First-principles data

Q: What does DFT-PBEsol give for a perovskite cell of 8 BaZrO3 units with 1 of its barium atoms replaced by cadmium (zero-stress geometry, Pm) (remark: not checked against measurements)?
A: The lowest zone-center optical phonon (40-atom cell, no LO-TO splitting) is 65 cm-1 and the highest zone-center optical phonon (40-atom cell, no LO-TO splitting) is 780 cm-1.